DFT results

Calculations on F56HgI8Xe7 in C2/m with r2SCAN+rVV10 yield a net moment of 0.00 μB/atom.
With r²SCAN, we obtain for Zr9Mo4B in P63/mmc a net moment of 0.00 μB/atom.
With r2SCAN+rVV10, we obtain for GaAsSe3 in Cmc21 a net moment of 0.00 μB/atom.
Calculations on Ca10AlTi8NbSi10O50 in P-1 with r²SCAN yield a net moment of 0.00 μB/atom.
With HSE06, we obtain for B2MgO4 in C2/c a net moment of 0.00 μB/atom.
Calculations on MoRh48W15 in Fmm2 with r²SCAN yield a net moment of 0.00 μB/atom.
Calculations on Hf2Sb3Sc3 in P63/mcm with r²SCAN yield a net moment of 0.00 μB/atom.
Calculations on NiInO3 in Pnma with r²SCAN yield a net moment of 0.20 μB/atom.
With r2SCANh, we obtain for Ge7O40SiSn24 in P1 a net moment of 0.00 μB/atom.
Calculations on ErPdZn in P-62m with r²SCAN (remark: 4f moments left out) yield a net moment of 0.00 μB/atom.
Calculations on Au3Zr2 in P4/nmm with r²SCAN (remark: the magnetic order is undecided) yield a net moment of 0.05 μB/atom.
Calculations on Ca3Ir in Pnma with r²SCAN yield a net moment of 0.00 μB/atom.
With r2SCAN+rVV10, we obtain for Al4Ge2NiSc2 in I4/mmm a net moment of 0.00 μB/atom.
With r2SCANh, we obtain for Ba24Ge7O40Re in I-4m2 (remark: the magnetic order is undecided) a net moment of 0.04 μB/atom.
With r²SCAN, we obtain for NaCuTe in P4/nmm a net moment of 0.00 μB/atom.
With revTPSS, we obtain for GeRh6Ti5 in P2/m a net moment of 0.00 μB/atom.